First-principles data

Calculations on O-site F in monoclinic hafnium(IV) oxide (C1-symmetric defect at the 3-fold O site, q = -1) with r2SCAN yield a mean separation of the defect's fluorine atom from 2 neighbouring hafnium atoms of 2.199 Å and a net μ_spin of 0 Bohr magnetons.